Simulation summary

wurtzite aluminum nitride [P63mc], (Zr_Al + Ca_Al) complex, charge -1, spin 1/2, about Cs symmetry, nucleus: N with 2 Al at 1.81 Å, 1 Zr at 2.09 Å and 1 Ca at 2.21 Å, 2.09 Å from the atom with the most spin
functional: DD-PBE0 on HSE06 geometries
a_iso(¹⁴N): -0.90 MHz
¹⁴N anisotropic hyperfine constant b (A∥ = a + 2b): 1.79 MHz
¹⁴N nuclear quadrupole coupling constant: -1.08 MHz
spin density integrated over the atom's Voronoi cell: 0.050 electrons